DFT results

Calculations on PbSn3As4 (Cmmm) with DFT-r2SCAN yield a net magnetic moment of 0.00 μB/atom.
Calculations on 3R-WS2 (R3m) with r2SCAN+D4 yield a net magnetic moment of 0.00 μB/atom.
With DFT-PBEsol, we obtain for P5Sc4Zr (P6_3/mmc, hexagonal) a net magnetic moment of 0.00 μB/atom.
With r2SCAN+rVV10, we obtain for AlGe5Li (C2, monoclinic) a net magnetic moment of 0.00 μB/atom.
Calculations on Si2(CN2)N2 (Cc) with r2SCAN+rVV10 yield a net magnetic moment of 0.00 μB/atom.
Calculations on beta-Mo2O8Zr with vdW-DF3-opt2 yield a net magnetic moment of 0.00 μB/atom.
With DFT-HSE06, we obtain for Mg3Al2Sb4 (C2/c) a net magnetic moment of 0.00 μB/atom.
Calculations on AlN4Sc4 (I4/m, tetragonal) with DFT-r2SCAN yield a net magnetic moment of 0.00 μB/atom.
Calculations on CrF2 (P21/c) with r2SCAN+U yield a net magnetic moment of 1.33 μB/atom.
With r2SCAN+rVV10, we obtain for Cl3CsSn (R3c, rhombohedral) a net magnetic moment of 0.00 μB/atom.
With r2SCANh, we obtain for CaCr2O7 (P21) a net magnetic moment of 0.00 μB/atom.
With SCAN, we obtain for HgO6Sr2W (P2_1/c, monoclinic) a net magnetic moment of 0.00 μB/atom.
With DFT-r2SCAN, we obtain for Mg36Bi12N11 (P4/mmm) a net magnetic moment of 0.00 μB/atom.
Calculations on YGeTe4 (P4/nmm) with optB86b-vdW yield a net magnetic moment of 0.00 μB/atom.
Calculations on Bi4F9Mg2NaO4 (Cmc2_1, orthorhombic) with DFT-HSE06 yield a net magnetic moment of 0.00 μB/atom.
With BEEF-vdW, we obtain for NdAg3As (Cmme) (remark: 4f moments left out) a net magnetic moment of 0.00 μB/atom.